Simulation summary

According to r2SCAN+rVV10, K3SiSe3 [C2/m, #12] has a volume of 30.0 A^3/atom.
At the DFT (r2SCAN) level, K2LiIrH6 [P-3m1, #164] shows an in-plane (ab) electron effective mass of 0.89 mₑ and an electron effective mass along [001] of 0.78 mₑ.
According to r2SCAN+rVV10 shifted to the HSE06 gap, KSn2Cl5 [I4/mcm] has a direct absorption edge (α = 1 μm⁻¹) of 3.84 eV, a theoretical excess of the optical onset over the energy gap of 0.10 eV, a direct absorption edge (α = 10 μm⁻¹) of 3.94 eV, an optical absorption coefficient for vertical transitions at a wavelength of 589 nm of 0.00 per μm and a limiting efficiency of a 0.5-micrometre-thick solar cell based on the direct absorption spectrum of 0.2 %.
At the DFT (r2SCAN) level, LaCu2In2 [I4/mmm, #139] shows a La 5d PDOS at E_F (states/eV/La atom) of 0.97, a La 4f PDOS at E_F (states/eV/La atom) of 0.085, a Cu 3d PDOS at E_F (states/eV/Cu atom) of 0.12, an In 5s PDOS at E_F (states/eV/In atom) of 0.037 and an In 5p PDOS at E_F (states/eV/In atom) of 0.49.